DFT results

compound & symmetry & case & theory & enthalpy of formation [eV atom⁻¹] & observed \\
\hline
Cr2Ta2C3 & R-3m & spin-restricted & DFT-r2SCAN & -0.28 & - \\
PbCs2Te2 & P2_1/c & - & DFT-r2SCAN & -0.97 & - \\
alpha-quartz-type gallium arsenate & - & - & DFT-r2SCAN & -1.65 & formation enthalpy -240.6 kcal/mol, or -1.739 eV/atom (298 K) \\
Cr8InY7Te8O48 & P-1 & - & r²SCAN+U & -2.33 & - \\
ZnMn3O7·3H2O & R-3 & - & r²SCAN+U+rVV10 & -1.50 & - \\
Hf5ZrN6 & P63/mmc & - & DFT-r2SCAN & -1.94 & - \\
Zr4YN4 & Cm & - & r²SCAN+rVV10 & -1.79 & - \\
HgCu2SiSe4 & I-42m & - & r²SCAN+rVV10 & -0.34 & - \\
Ru5Hf4Dy & R-3m & - & DFT-r2SCAN & -0.77 & - \\
Fe7PtN2 & P4/mmm & - & DFT-r2SCAN & -0.14 & - \\
Ag7CuZn16Ga8S32 & I-42m & - & r²SCANh & -0.85 & - \\
SnPb & F-43m & - & r²SCAN+rVV10 & 0.16 & - \\
GdLi & P4/nmm & - & DFT-r2SCAN & 0.07 & - \\
Ga2TcHf2 & Pbam & - & DFT-r2SCAN & -0.58 & - \\
Hf5Si3N & P6_3/mcm & - & DFT-PBEsol & -1.12 & - \\
AlNbO4 & Pm & - & DFT-HSE06 & -2.85 & - \\
Mn3BaO6 & C2/m & - & DFT-r2SCAN & -2.30 & - \\
AuAgTeSe3 & P2_1/m & - & r²SCAN+rVV10 & -0.10 & - \\
Y2Ta3Ge4 & P21/c & - & DFT-r2SCAN & -0.71 & - \\
NbSe3 (niobium triselenide) & P2_1/m & - & r²SCAN+rVV10 & -0.80 & - \\
Ni3Zr2Si & P6_3/mmc & - & DFT-r2SCAN & -0.64 & - \\
In8SbAs7 & F-43m & - & DFT-r2SCAN & -0.36 & - \\
Ru15V & P-6m2 & spin-restricted & DFT-r2SCAN & -0.05 & - \\
hcp Tm & P63/mmc & no spin & r²SCAN+rVV10 & 0.00 & - \\